Calculated properties

crystal & space group & system & theory & remark & electronic contribution to the dielectric constant & expt. \\
\hline
orthorhombic ScPrO$_{3}$ & Pnma & - & r2SCAN+D3 & - & 4.57 & - \\
orthorhombic Ga$_{2}$SrS$_{4}$ & Fddd & at the r2SCAN+D4 geometry & r2SCAN & - & 4.89 & - \\
berndtite (SnS$_{2}$) & P$\bar{3}$m1 & - & RPBE & it relaxed far from the starting structure & 5.11 & electronic permittivity = 7.6 (in the basal plane, infrared reflectivity) \\
triclinic LiAlPO$_{5}$H & P$\bar{1}$ & - & PBEsol & - & 2.80 & - \\